{"compound": "SiO2", "space_group": "P1", "system": "neutral O vacancy (site 6 of 8), 24-atom cell, Si-rich", "method": "AM05", "remark": "doubtful: it includes the strain energy of another functional's geometry", "formation energy [eV]": 1.03}
{"compound": "GeBi2Sb2Te7", "space_group": "P3m1", "system": "neutral point defect V_{Sb} (site 1 of 2), 36-atom cell, from the pure elements", "method": "DFT (LDA)", "remark": "doubtful: it includes the strain energy of another functional's geometry", "formation energy [eV]": 2.50}
{"compound": "Mg7SeTe6", "space_group": "R-3m", "system": "neutral Mg vacancy (site 4 of 4), 42-atom cell, from the pure elements", "method": "DFT-PBE", "remark": "doubtful", "formation energy [eV]": 2.59}
{"compound": "Pt7PdGeSi7", "space_group": "Pm", "system": "neutral Ge-on-Pt antisite (site 3 of 5), 32-atom cell, from the pure elements", "method": "DFT-PBEsol", "formation energy [eV]": 3.07}
{"compound": "SnPbTe2", "space_group": "R-3m", "system": "neutral point defect Sn_{Te}, 28-atom cell, from the pure elements", "method": "DFT (LDA)", "remark": "doubtful", "formation energy [eV]": 1.09}
{"compound": "tetragonal gamma-lithium aluminate", "system": "neutral point defect Al_{Li}, 32-atom cell, from the pure elements", "method": "DFT-PBE", "remark": "doubtful: it includes the strain energy of another functional's geometry", "formation energy [eV]": 3.96}
{"compound": "open-framework silicon (Si24)", "system": "neutral point defect Li_{i}, 36-atom cell, from the pure elements", "method": "SCAN", "remark": "doubtful: it includes the strain energy of another functional's geometry", "formation energy [eV]": -0.21}
{"compound": "NiMoP", "space_group": "P-62m", "system": "neutral point defect P_{Mo}, 27-atom cell, from the pure elements", "method": "DFT-PBEsol", "formation energy [eV]": 2.19}
{"compound": "ordered Sn0.375Si0.625", "space_group": "R3m", "system": "neutral point defect V_{Si} (site 3 of 5), 32-atom cell, Si-rich", "method": "RPBE", "remark": "doubtful: it includes the strain energy of another functional's geometry", "formation energy [eV]": 1.64}
{"compound": "minium (red lead)", "system": "neutral point defect V_{O} (site 1 of 2), 28-atom cell, O-rich", "method": "MACE-MPA-0 (machine-learned potential)", "formation energy [eV]": 2.05}
{"compound": "fluorite-type lutetium dihydride", "system": "neutral point defect C_{i}, 24-atom cell, H-rich", "method": "TPSS", "remark": "doubtful: it includes the strain energy of another functional's geometry", "formation energy [eV]": 1.44}
{"compound": "Ti2ZrHfO8", "space_group": "P2", "system": "neutral point defect Zr_{Ti} (site 2 of 2), 24-atom cell, from the pure elements", "method": "MACE-MPA-0+D3(BJ) (machine-learned potential)", "formation energy [eV]": -1.07}
{"compound": "Zn3CdPt3Li", "space_group": "P-4m2", "system": "neutral point defect V_{Zn} (next to 4 Cd, 4 Pt and 4 Zn), 32-atom cell, from the pure elements", "method": "SevenNet-l3i5 (machine-learned potential)", "formation energy [eV]": 0.48}
{"compound": "Ga2InP3", "space_group": "P3m1", "system": "neutral point defect O_{i}, 24-atom cell, from the pure elements", "method": "SevenNet-0 (machine-learned potential)", "remark": "doubtful", "formation energy [eV]": -1.20}
{"compound": "AlTiO3", "space_group": "R3c", "system": "neutral point defect V_{Ti}, 40-atom cell, from the pure elements", "method": "DFT-r2SCAN", "remark": "doubtful: it includes the strain energy of another functional's geometry", "formation energy [eV]": 0.71}
{"compound": "Ge2STe", "space_group": "Cm", "system": "neutral Te vacancy, under -2% of biaxial strain in the (100) plane ({0001} on the underlying hexagonal axes), 36-atom cell, from the pure elements", "method": "MACE-MPA-0 (machine-learned potential)", "remark": "doubtful: it relaxed to a cell whose proportions differ from the given one's by over 8%", "formation energy [eV]": 1.33}